First-principles data

Zr3GeB (space group Cmcm) / r²SCAN / elastic tensor component C44 87.3 GPa / elastic tensor component C55 99.7 GPa / elastic tensor component C66 104 GPa
Mn2Al5 (space group P63/mmc) / r²SCAN / distance between the nearest manganese and aluminum atoms 2.43 Å